[PBEsol] Ru5CoAl6 (P4/mmm), neutral N interstitial, 24-atom cell, from the pure elements: ΔEf = 0.47 eV
[r2SCAN] Ru-Pt-Pd compound RuPt4Pd (P4/mmm), (110) facet, 3.9 Å slab: average distance from each atom to its closest neighbor = 2.618 Å, extent of the slab's atomic coordinates along the surface normal = 2.044 Å, minimum distance between any two atoms = 2.430 Å
[r2SCAN+rVV10] Ti-Cu-Al compound TiCuAl (P-6m2), (11-20) facet, 6.3 Å slab: electron work function = 4.50 eV
[r2SCAN+D3(BJ)] strontium bismuth oxide Sr3Bi2O (Cmcm), (110) facet, 7.5 Å slab: surface energy per unit area = 0.80 J/m²
[HSE06] SrGa2Al (Pnma), (001) surface, 17.2 Å film: electron work function = 3.52 eV
[HSE06] Ti-Rh-Al compound TiRhAl5 (P4/mmm), neutral Ti vacancy (V_Ti), 28-atom supercell, referenced to the pure elements (remark: doubtful: it includes the strain energy of another functional's geometry): ΔEf = 1.53 eV
[HSE06] hafnium germanide Hf5Ge3 (P63/mcm), Ge-site vanadium, substituted fraction x = 1/12 (remark: doubtful): ΔE_sub = 2.57 eV
[LDA] Zr4Sn2CN (P-3m1), (11-20) surface, 6.6 Å film: electron work function = 3.76 eV
[r2SCAN+D3(BJ)] TaPt (P4/nmm): atomic volume = 16.5 Å³ per atom
[r2SCAN] BiInO3 (Pnma), (001) surface, 11.2 Å film: electron affinity χ = 2.65 eV
[PBEsol] La4PtZn3 (P4/mmm): density of states N(E) averaged over approximately EF ± 0.4 eV = 0.887 states/eV per atom
[PBEsol] Co-Pt compound CoPt, thin (10-10)-oriented layer, approximately 9 Å thick, with Al on the outermost Pt sites: average distance from each atom to its closest neighbor = 2.447 Å, z_max − z_min of the atomic positions = 7.364 Å, separation between a replacement atom and the closest atom in the rest of the thin film = 2.545 Å
[HSE06] lead tin oxide PbSnO3 (I4/mcm): formation energy per atom = -1.40 eV/atom
[HSE06] Y-Au-Cu-Zn compound Y4AuCu2Zn (R-3m), (10-10) facet, 5.7 Å slab: computed band-gap energy = 0.00 eV
[WC] Ti-Ga compound Ti3Ga (Pm-3m): density of states N(E) averaged over approximately EF ± 0.2 eV = 0.975 states/eV per atom
[rVV10] In2Al2Te5S (Cm): bulk elastic modulus = 27 GPa